Computed values

- Nb2Sr3O7 (No. 139): HSE06 atomic volume 14 A^3/atom